r²SCAN predicts that Ag4Lu4O9 (Cm) has a calculated band gap of 0.6 eV.

HSE gives ZrAg2Te3 (C2/m) a calculated band gap of 0.9 eV.

r²SCAN predicts that zirconium tetrafluoride (ZrF4) (I4/mmm) has a magnetic moment of 0.0 μB/atom.

HSE gives LaMgFeH5 (Imm2) a calculated band gap of 1.1 eV.